First-principles data

- a-Si2N2O surface with 1.7 NH2 nm⁻², 3.4 OH nm⁻² and 3.4 NH nm⁻², reaction O-H* + BCl3 → O-BCl2* + HCl, 1.18 nm² supercell: r2SCAN+rVV10 (remark: one patch of a glass that a learned potential made; the slab has a lower form) B–O separation at the saddle point for the bond that forms 1.35 angstrom, d_TS(O–H) of the bond cleaved in the reaction 3.07 angstrom, d_TS(B–Cl) of the bond cleaved in the reaction 2.61 angstrom, lower bound for the imaginary normal-mode frequency of the first-order saddle point 113 cm^-1, ZPE correction to E_TS (reference: separated reactants) 0.04 eV